Computed values

Within ωB97X-D3(BJ), the transition state of the gas-phase ligand exchange Ru(Me-amd)2(CO)2 + SiH2I2 → Ru(Me-amd)I(CO)2 + SiH2IN(C(CH3)(NCH3))(CH3) (singlet path; Me-amd: N,N'-dimethylacetamidinate) is found to have a Ru-N distance (breaking bond) of 2.16 Å, a Ru-N Mayer bond order (breaking bond) of 0.34, a Si-I distance (breaking bond) of 2.76 Å, a Si-I Mayer bond order (breaking bond) of 0.68, a Ru-I distance (forming bond) of 3.41 Å and a Ru-I Mayer bond order (forming bond) of 0.17.